| compound | case | functional | distance from C to its nearest bonded H neighbour [Å] | longest C–H bond length [Å] | C–N bond length [Å] | z − z(top heavy atom of the adsorbate-free surface) [Å] |
|---|---|---|---|---|---|---|
| clean TiN(100) | C atom (bonded to 3 H and N; one of 2 alike) of intact adsorbed HNMe2, at a coverage of 0.86/nm² | r2SCAN+rVV10 | 1.09 | 1.10 | 1.47 | 2.9 |